Within DLPNO-CCSD(T)/CBS//B3LYP-D4 plus ωB97M-V/SMD solvation, the aqueous reaction NH2OH + GeH4 → GeH3(ONH2) + H2 (undissociated molecules at 1 mol/L in pure water, no explicit solvent) (remark: checked against only a few measurements) is found to have a Gibbs energy of reaction at 25 °C of 10.2 kJ/mol.